Calculated properties

- hexagonal niobium disilicide (NbSi2) (P6222, No. 180), Rh diffusion by exchange with a vacancy, Nb-site substitutional–vacancy pair, vacancy also on the Nb site: DFT-r2SCAN rhodium Bader net charge in the minimum-energy state -0.73 e, m_Rh, lowest-energy state 0 μB, relaxation volume in the lowest-energy state -9.8 Å3, closest Rh-Si contact in the lowest-energy structure 2.56 Å, closest Rh-Nb contact in the lowest-energy structure 3.20 Å
- interstitial Rh in a-SiCN:H with 21 at.% H, net charge +1, mean of the cells: DFT-r2SCAN (remark: the glass is a bond-switching model; the guest binds to a flaw of the glass in some cells) Bader charge of Rh at the start of migration -0.10 e, total magnetic moment in the initial state of migration 1 μB, shortest interatomic distance to Rh in the initial state of migration 1.79 Å, strain energy of the amorphous host at the initial state of the hop 3.00 eV
- rhodium interstitial in amorphous Ge2As3Se5, net charge 0, mean of the cells: DFT-r2SCAN (remark: a learned potential made the glass; charge or spin leaves the guest in some cells; the guest binds to a flaw of the glass in some cells) Bader charge of Rh at the start of migration 0.04 e, total magnetic moment in the initial state of migration 1 μB, shortest interatomic distance to Rh in the initial state of migration 2.42 Å, strain energy of the amorphous host at the initial state of the hop 2.30 eV
- rhodium interstitial in amorphous GeO2, charge 0 e, most stable site in each amorphous cell, cell-averaged: DFT-r2SCAN (remark: a learned potential made the glass) Rh Bader charge 0.54 e, net spin magnetization 1 μB
- rhodium interstitial in amorphous MgAl2O4, net charge 0, mean of the cells: DFT-r2SCAN (remark: a learned potential made the glass) Bader net charge qB of Rh at the top of the migration barrier -0.25 e, net spin moment at the transition state of migration 1 μB, shortest interatomic distance to Rh at the migration transition state 2.02 Å, deformation energy of the glass at the diffusion transition state 3.75 eV
- clean Rh(111), surface Rh atom (bonded to 9 Rh, and to N of the adsorbate; 0.1 Å above the adsorbate-free surface's top heavy atom; one of 2 alike) beside the adsorbed product of the step NMe2* → MeN=CH2* + H* (earlier: NMe2 is adsorbed alone), adsorbate coverage of 1.01 per nm²: r²SCAN on r²SCAN+rVV10 geometries (remark: the product may have lower forms) Bader charge on Rh in the ground state 0.12 e, q_Bader(Rh) with the core hole (hole charge included) 0.00 e